Calculated properties

Within r²SCAN+rVV10, a free-standing (010) film of 2 cation layers cut from polar orthorhombic (Pca21) ZrO2 (polar axis c, with 2 × (O replaced by 2 F) on each face per 27 Å² cell) (remark: not checked against measurements; the film left that phase as it relaxed, and what it became depends on the search) is found to have a cation-plane spacing d(1–2), numbered from the outermost plane, mean of top and bottom of 2.823 Å.
dysprosium-doped tetragonal ZrO2 (space group P42/nmc) with Dy on 6.25% of its cation sites and compensating vacancies on 1.56% of its O sites (stress-free, one quasi-random Zr30Dy2O63 cell) was studied in r²SCAN+rVV10, where its Born effective charge Z* of Dy (average) equals 4.03 e, its Born effective charge Z* of Zr (average) equals 5.43 e and its Born effective charge Z* of O (average) equals -2.71 e.
Within harmonic transition-state theory on r²SCAN+rVV10//rev-vdW-DF2, the elementary step SiF2CH3* → CH3* + SiF2* on Si-terminated RhSi(011) in the MnP structure (b < a < c setting) (remark: the same calculation in rev-vdW-DF2 missed its lab check on barriers) is found to have a decadic logarithm of the forward rate coefficient in s⁻¹ at 200 °C of 6.6, a decadic logarithm of the forward rate coefficient in s⁻¹ at 300 °C of 7.6, a decadic logarithm of the forward rate coefficient in s⁻¹ at 400 °C of 8.3 and a log10(k_rev/s⁻¹) at 300 °C, per site at unit coverages of 3.2.
Cd-doped antipolar orthorhombic Pbca ZrO2 with 6.25% Cd on the cation sites and 3.12% charge-compensating O vacancies on the O sites (stress-free, one quasi-random Zr30Cd2O62 cell) was studied in HSE06 on r²SCAN+rVV10 geometries (remark: not checked against measurements), where its ΔE_HOMO relative to the polar Pca2_1 phase, aligned at the anions equals -0.15 eV and its lowest unoccupied level relative to that of the polar Pca21 phase, aligned at the anions equals -0.03 eV.
Within DFT (PBEsol), the band of the antisymmetric C-H stretch of CH3 bonded to Si (4 modes per cell) at the reacting site after the step N-H* + SiMe2(NMe2)2 → N-SiMe2(NMe2)* + HNMe2 on β-Si3N4(0001) with 6.0 NH2 and 6.0 NH per nm² (1.5 nm² cell) (remark: not checked against measurements; the product may have lower forms; rough, from few k-points) is found to have a sum of the two in-plane components of the infrared intensity per cell of 27 km/mol.
the reaction W(CO)(NO)(g) + e⁻ → W(CO)(g) + NO⁻(g) was studied in ωB97M-V//ωB97X-D3(BJ) (remark: not checked against measurements; unsure, as CCSD(T) disagrees; a ground state's spin is unsure), where its thermodynamic energy threshold E_thr at 0 K equals 3.03 eV.
a trilayer of hcp Ru(0001), an Ta-terminated B1 TaN(111) film 15 atomic planes thick, and hcp Ru(0001), listed bottom to top (listed from the bottom up, matched at 4:3:4 surface cells, strained by up to 0.3%, each crystal's close-packed rows turned from the last one's by 30° then 30°) was studied in r2SCAN meta-GGA (remark: an idealized interface; a lower structure may exist), where its bottom Ru net Bader charge per unit interface area equals -5.9 e/nm², its Bader charge transfer per unit area, TaN (positive when the TaN donates electrons) equals 11.7 e/nm² and its net charge per unit area of the top Ru from Bader analysis equals -5.8 e/nm².
Within HSE06 (partly with r²SCAN force constants) + T-matrix and Boltzmann transport, a Ti atom occupying a Sn lattice site in rutile tin dioxide (neutral, 1e20 defects/cm³, averaged over directions) (remark: the same calculation in r2SCAN missed its lab check) is found to have a κ_lat(200 K) of 69.0 W/(m·K), a κ_lat(400 K) of 31.1 W/(m·K) and a κ_lat(600 K) of 20.0 W/(m·K).
the surface reaction MoO2Br2_ads → MoO2Br_ads + Br_ads on Mo(110) with 7.1 × 10¹⁴ cm⁻² of preadsorbed NH (1.12 nm² cell) was studied in harmonic transition-state theory on r²SCAN+rVV10//rev-vdW-DF2 (remark: the same calculation in rev-vdW-DF2 missed its lab check on clean surfaces' barriers; the layer has a lower arrangement that the search missed; the layer rearranges into a higher form than its reference, and a lower one may exist; the search may have missed a lower arrangement of the layer; may be too fast, as any rise to the separated fragments isn't counted), where its log10 γ (reaction probability per gas-phase collision with the surface, no blocking by the layer, 300 °C) equals 0.0.
gaseous RhOI2⁺ (triplet, rearranged, cation of: diiodooxorhodium) was studied in PBE0-D3(BJ)//ωB97X-D3(BJ) (remark: the singlet is spin-contaminated, so the true gap is probably about twice this), where its triplet-to-singlet electronic energy change equals 0.31 eV.
Al on C's site next to interstitial H in C in Fd-3m (in its lowest form at each charge) was studied in HSE06 hybrid DFT (remark: the pair may not be bound), where its (-/2-) double acceptor level above the valence band equals 4.94 eV, its ∂(ε(-1/-2) − E_VBM)/∂P equals 4 meV/GPa and its rate of change with pressure of EC − ET for the (-1/-2) level equals 1 meV/GPa.
Within PBEsol on rescaled r²SCAN geometries, a freestanding (001) thin film (t = 0.78 nm) of molybdenum disilicide in #139 (6 atomic layers, both faces Si-terminated and cut 1.29 Å above the next Mo layer, with 9.7 F atoms/nm² adsorbed in an ordered layer on the top face, 300 K, current along [010]) (remark: not checked against measurements) is found to have a ballistic Landauer conductance per unit width at μ − EF = -0.2 eV of 5.36 G₀/nm, a ballistic Landauer conductance per unit width at μ − EF = -0.1 eV of 5.20 G₀/nm, a ballistic Landauer conductance per unit width at μ − EF = +0.1 eV of 8.03 G₀/nm and a ballistic Landauer conductance per unit width at μ − EF = +0.2 eV of 5.88 G₀/nm.
a single Ru adatom on bare TiC(100) was studied in transition-state theory on r²SCAN+rVV10 (remark: this method missed its lab check on barriers), where its hopping rate per path in the easiest direction at 25 °C equals 140000 s⁻¹, its hopping rate per path in the easiest direction at 100 °C equals 4.7e+06 s⁻¹, its hopping rate per path in the easiest direction at 250 °C equals 2.6e+08 s⁻¹ and its hopping rate per path in the easiest direction at 400 °C equals 2.4e+09 s⁻¹.
Within PBEsol ΔSCF on r²SCAN+rVV10 geometries, a Si atom (in Cl2HOSi; bonded to O and 2 Cl, and to O of the surface) of the adsorbed product of the step O-SiCl3* + H2O → O-SiCl2(OH)* + HCl (earlier: SiCl4 binds at O-H and loses Cl as HCl) on OH-terminated α-cristobalite SiO2(101) bearing 4.9 single Si–OH groups per square nanometer (coverage 0.61 per nm²) (remark: not checked against measurements; the product may have lower forms) is found to have a Si 2p3/2 CLS relative to Si coordinated to 4 Cl in an isolated SiCl4 molecule of -1.13 eV.
Within HSE06 ΔSCF on r²SCAN geometries, an O atom (neighbours Ga at 1.84 Å (which has 4 O), Ga at 1.87 Å (4 O), Ga at 1.88 Å (4 O); 2.75 Å from the defect) at interstitial H (charge -1; as H on metal; nearest metals Ga at 1.8 Å, Zn at 1.9 Å, In at 2.0 Å, Ga at 3.3 Å and Zn at 3.7 Å) in In-Ga-Zn oxide (amorphous, 2:2:1 metal atomic ratio) (remark: not checked against measurements; a learned potential made the glass; usually not the lowest form at this charge; without the cell's charged background, about 0.2 eV higher per unit of positive charge) is found to have an O 1s XPS binding energy shift vs. the mean over O atoms in the defect-free film of 0.83 eV.
Within DFT (PBEsol), a vacancy on the O sublattice of indium gallium zinc oxide in #160 (ordered model, (3 Ga + 1 Zn)-coordinated O site, charge +2) (remark: its small supercell probably lowers the symmetry; a lower structure may have been missed; this charge state may not be the stable one) is found to have a distance of the 3 nearest-neighbour Ga atoms from the vacant lattice site of 2.14 Å, a d(vacancy–O) for the closest O of 2.55 Å, a distance of the 2nd to 3rd closest O atoms from the vacancy site of 2.58 Å, a d(vacancy–Zn) for the closest Zn of 2.59 Å and a vacancy–O distance (4th–5th nearest O atoms) of 2.59 Å.